Simulation summary

Within LAK on r2SCAN geometries, an In atom (bonded to 6 O at 2.08 to 2.27 Å) in amorphous indium-zinc oxide (1:1 In:Zn) (defect-free, quenched sample 7) (remark: such values missed their lab check, which had only other elements; a learned potential made the glass) is found to have a ¹¹⁵In C_Q of -212 MHz. one CO2 molecule on free-standing monolayer h-BN with a 13-atom hole (the three rings about one B) whose 9 rim atoms each carry one H (in its physisorption well) was studied in r2SCAN+rVV10, where its centre-of-mass distance to the sheet's mid-plane equals 1.79 Å, its lateral offset d_∥ of the centre of mass relative to the defect centre equals 1.80 Å, its tilt angle of the molecule with respect to the normal of the sheet equals 44 deg, its charge carried by the molecule according to Bader partitioning equals -0.02 e, its min. r(O_mol···H_sheet) equals 2.63 Å and its min. r(C_mol···N_sheet) equals 3.17 Å. Within HSE06 on r2SCAN geometries, an O atom (bonded to 2 In and 1 Ga; 2.78 Å from the defect) at an O vacancy holding two H (charge +2; as one H on metal and a hydroxyl; the missing O was bonded to 1 In, 2 Ga and 1 Zn; nearest metals Ga at 1.8 Å, Ga at 2.3 Å, In at 2.4 Å, Zn at 2.8 Å and Ga at 3.4 Å) in amorphous In-Ga-Zn-O (In:Ga:Zn = 2:3:1) (remark: such values missed their lab check; a learned potential made the glass) is found to have a C_Q(¹⁷O) of 5.09 MHz. A B_i center in Si (silicon) (charge -1, no free-carrier scattering) was studied in r2SCAN + T-matrix and Boltzmann transport (remark: this method missed its lab check on dopants that give free carriers; rough, as its electronic state depends on the k-points), where its lattice thermal conductivity at 300 K for a defect concentration of 1 × 10¹⁷ cm⁻³ equals 164 W/m-K, its phononic thermal conductivity at 300 K with 1 × 10¹⁸ defects per cubic centimeter equals 161 W/m-K, its phononic thermal conductivity at 300 K with 1 × 10¹⁹ defects per cubic centimetre equals 136 W/m-K and its lattice thermal conductivity κ_L (300 K, 1e20 defects/cm³) equals 73.8 W/m-K. A Zn atom (bonded to 5 O; 3.84 Å from the defect) at an O vacancy (charge 0; the missing O was bonded to 3 In and 1 Ga; nearest metals Ga at 1.7 Å, In at 1.9 Å, In at 2.4 Å, In at 2.9 Å and In at 3.5 Å) in amorphous In-Ga-Zn-O (In:Ga:Zn = 10:1:1) was studied in DFT-r2SCAN (remark: not checked against measurements; a learned potential made the glass; with the core hole its sign may differ), where its initial-state ΔBE(Zn 1s) vs. the Zn mean in the defect-free film equals 0.14 eV and its Zn 1s BE shift (initial state only, same atom, defective minus pristine) equals 0.02 eV. the gas-phase ion-pair formation e⁻ + B(NH2)(NHtBu)2 → B(NH2)(NHtBu)⁺ + NHtBu⁻ + e⁻ was studied in B2GP-PLYP-D3(BJ)//ωB97X-D3(BJ) (remark: not checked against measurements), where its thermochemical threshold E_th(0 K) equals 9.40 eV. Within rev-vdW-DF2, the band of the S-H stretch of weakly hydrogen-bonded SH2 bonded to Zn (the 2nd highest in wavenumber of 4 such; one mode per cell) on zinc-blende ZnS(110), with one H2S for each top Zn, a third of them split into SH and H (1.2 nm² cell) (remark: not checked against measurements) is found to have an integrated IR absorption intensity per cell, polarised along the surface normal of 0.8 km/mol. CHOH on CH2CHCHCH2/Mo(110) at a precoverage of 1.8 CH2CHCHCH2/nm² (1.12 nm² cell) was studied in rev-vdW-DF2 (remark: the layer has a lower arrangement that the search missed), where its closest C(ads)–Mo(surf) contact equals 2.17 Å, its closest H(ads)–Mo(surf) contact equals 1.92 Å, its internal C-H bond length of the adsorbate equals 1.19 Å, its internal C-O bond length of the adsorbate equals 1.41 Å and its internal O-H bond length of the adsorbate equals 0.98 Å.